AgAlSe4Zn2 [I-42m]
functional: PET-MAD-S 1.6 (machine-learned potential)
polycrystalline shear modulus in the Voigt-Reuss-Hill approximation: 22.79 GPa
Young's modulus E in the Hill approximation: 60.45 GPa
C11: 77.58 GPa
C12: 48.51 GPa
C13: 48.69 GPa
C33: 75.24 GPa

Ca2CdP2 [P3m1]
functional: PET-OMat-S (machine-learned potential)
polycrystalline shear modulus in the Voigt-Reuss-Hill approximation: 26.89 GPa
Young's modulus E in the Hill approximation: 67.85 GPa
C11: 88.60 GPa
C12: 34.02 GPa
C13: 34.08 GPa
C33: 55.93 GPa

Ta2W5 [R-3m]
functional: EAM (force field)
polycrystalline shear modulus in the Voigt-Reuss-Hill approximation: 126.5 GPa
Young's modulus E in the Hill approximation: 328.1 GPa
C11: 446.9 GPa
C12: 188.4 GPa
C13: 177.7 GPa
C33: 443.7 GPa

Mo3Ti [P4/mmm]
functional: PET-OMAD-S (machine-learned potential)
polycrystalline shear modulus in the Voigt-Reuss-Hill approximation: 63.18 GPa
Young's modulus E in the Hill approximation: 172.0 GPa
C11: 334.7 GPa
C12: 146.9 GPa
C13: 145.9 GPa
C33: 311.5 GPa

Al4CuRh2 [P4/mmm]
functional: GGA-PBEsol
polycrystalline shear modulus in the Voigt-Reuss-Hill approximation: 54.01 GPa
Young's modulus E in the Hill approximation: 145.0 GPa
C11: 250.0 GPa
C12: 72.36 GPa
C13: 133.8 GPa
C33: 198.4 GPa

Ca3MgTe4 [P-43m]
functional: GGA-PBEsol
polycrystalline shear modulus in the Voigt-Reuss-Hill approximation: 3.91 GPa
Young's modulus E in the Hill approximation: 11.22 GPa
max. Γ phonon freq. (computed cell): 229.5 cm^-1
mixing enthalpy with respect to F-43m MgTe and F-43m CaTe: 16.58 meV per atom
Poisson's ratio (Voigt–Reuss–Hill average): 0.435
aggregate compressional wave velocity VP: 3.186 km s⁻¹

MgPbS3Sn [P3m1]
functional: PET-OMat-S (machine-learned potential)
polycrystalline shear modulus in the Voigt-Reuss-Hill approximation: 28.65 GPa
Young's modulus E in the Hill approximation: 73.77 GPa
C11: 85.90 GPa
C12: 36.41 GPa
C13: 45.05 GPa
C33: 99.23 GPa

AsCsN2 [Fd-3m]
functional: GGA-PBEsol
polycrystalline shear modulus in the Voigt-Reuss-Hill approximation: 71.66 GPa
Young's modulus E in the Hill approximation: 177.5 GPa
C11: 165.1 GPa
C12: 86.99 GPa
C44: 107.5 GPa
Poisson's ratio (Voigt–Reuss–Hill average): 0.238

As2Be2GeSb2Sn [C2]
functional: PET-OMAD-S (machine-learned potential)
polycrystalline shear modulus in the Voigt-Reuss-Hill approximation: 34.42 GPa
Young's modulus E in the Hill approximation: 86.25 GPa
Poisson's ratio (Voigt–Reuss–Hill average): 0.253
aggregate compressional wave velocity VP: 4.417 km s⁻¹
transverse sound velocity vt of the polycrystalline aggregate: 2.540 km s⁻¹
Debye temperature ΘD from the average sound velocity: 293.4 K

Al6P2As3Sb [P3m1]
functional: PET-MAD-S 1.6 (machine-learned potential)
polycrystalline shear modulus in the Voigt-Reuss-Hill approximation: 38.54 GPa
Young's modulus E in the Hill approximation: 97.39 GPa
C11: 122.5 GPa
C12: 46.76 GPa
C13: 32.54 GPa
C33: 149.0 GPa

VAg2 [Cmcm]
functional: MACE-MPA-0 (machine-learned potential)
remark: not the ground state
polycrystalline shear modulus in the Voigt-Reuss-Hill approximation: 34.15 GPa
Young's modulus E in the Hill approximation: 90.37 GPa
Poisson's ratio (Voigt–Reuss–Hill average): 0.323
aggregate compressional wave velocity VP: 3.876 km s⁻¹
transverse sound velocity vt of the polycrystalline aggregate: 1.981 km s⁻¹
Debye temperature ΘD from the average sound velocity: 257.2 K

AcAg2BSSe3 [P1]
functional: GGA-PBEsol
polycrystalline shear modulus in the Voigt-Reuss-Hill approximation: 24.41 GPa
Young's modulus E in the Hill approximation: 65.40 GPa
max. Γ phonon freq. (computed cell): 643.1 cm^-1
mixing enthalpy with respect to I222 AcAg2BS4 and I222 AcAg2BSe4: 3.657 meV per atom
Poisson's ratio (Voigt–Reuss–Hill average): 0.340
aggregate compressional wave velocity VP: 3.786 km s⁻¹

Nb2Ga5Pd [C222]
functional: MACE-MPA-0 (machine-learned potential)
polycrystalline shear modulus in the Voigt-Reuss-Hill approximation: 59.17 GPa
Young's modulus E in the Hill approximation: 155.5 GPa
max. Γ phonon freq. (computed cell): 206.5 cm^-1
mixing enthalpy with respect to I4/mmm NbPd3 and I4/mmm NbGa3: -27.31 meV per atom
Poisson's ratio (Voigt–Reuss–Hill average): 0.314
aggregate compressional wave velocity VP: 5.094 km s⁻¹

Co2RuSn [Fm-3m]
functional: HSE12s
remark: doubtful: the cell is unstable against strain in DFT
polycrystalline shear modulus in the Voigt-Reuss-Hill approximation: 60.99 GPa
Young's modulus E in the Hill approximation: 158.5 GPa
C11: 170.9 GPa
C12: 111.8 GPa
C44: 98.66 GPa
Poisson's ratio (Voigt–Reuss–Hill average): 0.299

Nb6VAl [Pm-3]
functional: PET-MAD-S 1.6 (machine-learned potential)
polycrystalline shear modulus in the Voigt-Reuss-Hill approximation: 41.04 GPa
Young's modulus E in the Hill approximation: 112.2 GPa
C11: 184.1 GPa
C12: 119.5 GPa
C44: 48.18 GPa
Poisson's ratio (Voigt–Reuss–Hill average): 0.367

MgOSc2 [R3m]
functional: SevenNet-l3i5 (machine-learned potential)
polycrystalline shear modulus in the Voigt-Reuss-Hill approximation: 41.88 GPa
Young's modulus E in the Hill approximation: 111.6 GPa
C11: 186.1 GPa
C12: 117.6 GPa
C13: 49.25 GPa
C33: 199.6 GPa

BrCsK2O [P4/mmm]
functional: MACE-MPA-0 (machine-learned potential)
polycrystalline shear modulus in the Voigt-Reuss-Hill approximation: 11.47 GPa
Young's modulus E in the Hill approximation: 28.89 GPa
C11: 38.56 GPa
C12: 13.11 GPa
C13: 9.72 GPa
C33: 37.89 GPa

AgAl7 [Pmmm]
functional: EAM (force field)
polycrystalline shear modulus in the Voigt-Reuss-Hill approximation: 26.52 GPa
Young's modulus E in the Hill approximation: 72.12 GPa
Poisson's ratio (Voigt–Reuss–Hill average): 0.360
aggregate compressional wave velocity VP: 5.721 km s⁻¹
transverse sound velocity vt of the polycrystalline aggregate: 2.677 km s⁻¹
Debye temperature ΘD from the average sound velocity: 351.4 K

SSe2Sr3 [P-3m1]
functional: PET-MAD-S 1.6 (machine-learned potential)
polycrystalline shear modulus in the Voigt-Reuss-Hill approximation: 31.55 GPa
Young's modulus E in the Hill approximation: 77.40 GPa
C11: 87.13 GPa
C12: 24.10 GPa
C13: 30.71 GPa
C33: 79.69 GPa

CuIn3P2Se2 [P-4m2]
functional: PET-OMAD-S (machine-learned potential)
polycrystalline shear modulus in the Voigt-Reuss-Hill approximation: 25.45 GPa
Young's modulus E in the Hill approximation: 67.17 GPa
C11: 105.2 GPa
C12: 31.27 GPa
C13: 51.34 GPa
C33: 80.44 GPa

GeO4Pb [P21/c]
functional: BEEF-vdW
polycrystalline shear modulus in the Voigt-Reuss-Hill approximation: 67.55 GPa
Young's modulus E in the Hill approximation: 176.5 GPa
max. Γ phonon freq. (computed cell): 647.5 cm^-1
Poisson's ratio (Voigt–Reuss–Hill average): 0.306
aggregate compressional wave velocity VP: 5.351 km s⁻¹
transverse sound velocity vt of the polycrystalline aggregate: 2.827 km s⁻¹

Hf2N2Te [Immm]
functional: MACE-MPA-0+D3(BJ) (machine-learned potential)
polycrystalline shear modulus in the Voigt-Reuss-Hill approximation: 43.54 GPa
Young's modulus E in the Hill approximation: 116.3 GPa
Poisson's ratio (Voigt–Reuss–Hill average): 0.336
aggregate compressional wave velocity VP: 4.359 km s⁻¹
transverse sound velocity vt of the polycrystalline aggregate: 2.166 km s⁻¹
Debye temperature ΘD from the average sound velocity: 274.4 K

AlCTi2Y [P4/mmm]
functional: PET-OMAD-S (machine-learned potential)
polycrystalline shear modulus in the Voigt-Reuss-Hill approximation: 81.23 GPa
Young's modulus E in the Hill approximation: 197.1 GPa
max. Γ phonon freq. (computed cell): 579.7 cm^-1
Poisson's ratio (Voigt–Reuss–Hill average): 0.213
aggregate compressional wave velocity VP: 7.108 km s⁻¹
transverse sound velocity vt of the polycrystalline aggregate: 4.290 km s⁻¹

Ir3LaPt2 [P6/mmm]
functional: PET-OMat-S (machine-learned potential)
polycrystalline shear modulus in the Voigt-Reuss-Hill approximation: 83.03 GPa
Young's modulus E in the Hill approximation: 218.7 GPa
C11: 285.7 GPa
C12: 150.9 GPa
C13: 137.1 GPa
C33: 384.6 GPa

AgCa2Sn [P4/mmm]
functional: PET-OMAD-S (machine-learned potential)
polycrystalline shear modulus in the Voigt-Reuss-Hill approximation: 20.01 GPa
Young's modulus E in the Hill approximation: 51.28 GPa
C11: 52.08 GPa
C12: 32.18 GPa
C13: 30.03 GPa
C33: 64.37 GPa

Nb2O7Sr2 [C2/m]
functional: GGA-PBEsol
polycrystalline shear modulus in the Voigt-Reuss-Hill approximation: 23.44 GPa
Young's modulus E in the Hill approximation: 64.30 GPa
Poisson's ratio (Voigt–Reuss–Hill average): 0.371
aggregate compressional wave velocity VP: 5.309 km s⁻¹
transverse sound velocity vt of the polycrystalline aggregate: 2.400 km s⁻¹

perovskite MgGeO3 [Pnma]
functional: GGA-PBEsol
polycrystalline shear modulus in the Voigt-Reuss-Hill approximation: 116.9 GPa
Young's modulus E in the Hill approximation: 293.5 GPa
Poisson's ratio (Voigt–Reuss–Hill average): 0.255
aggregate compressional wave velocity VP: 8.275 km s⁻¹
transverse sound velocity vt of the polycrystalline aggregate: 4.743 km s⁻¹
lab value: MgGeO3 (ilmenite structure, R-3): longitudinal speed of sound = 7.97 km/s (polycrystal), transverse speed of sound = 4.21 km/s (polycrystal)

Sn2Cd4SeTe5 [P3m1]
functional: PET-MAD-S 1.6 (machine-learned potential)
polycrystalline shear modulus in the Voigt-Reuss-Hill approximation: 21.08 GPa
Young's modulus E in the Hill approximation: 55.13 GPa
C11: 74.24 GPa
C12: 34.95 GPa
C13: 34.12 GPa
C33: 74.08 GPa

Cr2Ni3Pt3 [Fmmm]
functional: MACE-MPA-0 (machine-learned potential)
polycrystalline shear modulus in the Voigt-Reuss-Hill approximation: 104.3 GPa
Young's modulus E in the Hill approximation: 266.7 GPa
max. Γ phonon freq. (computed cell): 245.2 cm^-1
mixing enthalpy with respect to Pm-3m CrPt3 and Pm-3m CrNi3: -31.77 meV per atom
Poisson's ratio (Voigt–Reuss–Hill average): 0.279
aggregate compressional wave velocity VP: 5.033 km s⁻¹

Mg4S2SeTe [Cm]
functional: r²SCAN
polycrystalline shear modulus in the Voigt-Reuss-Hill approximation: 41.95 GPa
Young's modulus E in the Hill approximation: 102.5 GPa
Poisson's ratio (Voigt–Reuss–Hill average): 0.222
aggregate compressional wave velocity VP: 5.617 km s⁻¹
transverse sound velocity vt of the polycrystalline aggregate: 3.359 km s⁻¹

B2InN2P [I-4m2]
functional: GGA-PBEsol
polycrystalline shear modulus in the Voigt-Reuss-Hill approximation: 117.8 GPa
Young's modulus E in the Hill approximation: 292.4 GPa
C11: 360.5 GPa
C12: 49.92 GPa
C13: 127.9 GPa
C33: 380.7 GPa

AgLiSc2Se3Te [P1]
functional: GGA-PBEsol
polycrystalline shear modulus in the Voigt-Reuss-Hill approximation: 6.84 GPa
Young's modulus E in the Hill approximation: 19.36 GPa
Poisson's ratio (Voigt–Reuss–Hill average): 0.416
aggregate compressional wave velocity VP: 3.328 km s⁻¹
transverse sound velocity vt of the polycrystalline aggregate: 1.262 km s⁻¹